Simulation summary

Task: estimate the HSE06 result for the mercury beryllium telluride HgBe<sub>7</sub>Te<sub>8</sub> (space group P-42m).
Answer: calculated band gap with spin-orbit coupling 1.91 eV

Q: What does r2SCAN give for Bi<sub>16</sub>NiPtTi<sub>14</sub>O<sub>56</sub> (space group C2)?
A: The volume is 12.9 Å³/atom.